Formula	Symmetry	Functional	ΘD (elastic) [K]
yttrium gallium telluride Y2GaTe	R-3m, rhombohedral	DFT (r2SCAN)	254.2
In2Ga2P3As	Cmm2, orthorhombic	DFT (r2SCAN)	342.1
intermetallic Mg4La2IrRh	Amm2, orthorhombic	DFT (PBEsol)	239.4
GaAl5P3Sb3	Pmm2	PET-MAD-S 1.6 (machine-learned potential)	355.9